Calculations on the (001) surface of Cs2NaCo(CN)6 (P21/c) (ending in N over half a plane of Cs and C) with r²SCAN yield an out-of-plane displacement of outer nitrogen atoms (positive away from the slab centre) of 0.01 Å.
Calculations on SnPO3F(121) surface (P2_1/c, monoclinic) (terminated by 2 O over O) with r2SCAN+rVV10 yield an out-of-plane displacement of outer oxygen atoms (positive away from the slab centre) of -0.61 Å.
Calculations on Ca2V3O8(110) surface (C2/m, monoclinic) (terminated by O over O and CaV) with r2SCAN+U yield an out-of-plane displacement of outer oxygen atoms (positive away from the slab centre) of -0.05 Å.
Calculations on LaCuMnSe3(001) surface (P2_1/m, monoclinic) (terminated by Se over MnSe) with r²SCAN yield an out-of-plane displacement of outer selenium atoms (positive away from the slab centre) of 0.06 Å.
Calculations on BaMn2F6(10-10) surface (P-31m, trigonal) (terminated by 2 F over Mn) with r2SCAN+U yield an out-of-plane displacement of outer fluorine atoms (positive away from the slab centre) of -0.04 Å.
With r²SCAN, we obtain for Gd2Mo2C3(100) surface (C2/m, monoclinic) (terminated by half a layer of C over Gd) an out-of-plane displacement of outer carbon atoms (positive away from the slab centre) of -0.29 Å.
Calculations on TaV2O6(001) surface (P4_2/mnm, tetragonal) (terminated by VO2 over TaO2) with r²SCAN yield an out-of-plane displacement of outer oxygen atoms (positive away from the slab centre) of -0.01 Å and an out-of-plane displacement of outer vanadium atoms (positive away from the slab centre) of -0.27 Å.
Calculations on Sc3AsP2(0001) surface (P-3m1, trigonal) (terminated by half a layer of As over Sc) with r²SCAN yield an out-of-plane displacement of outer arsenic atoms (positive away from the slab centre) of -0.04 Å.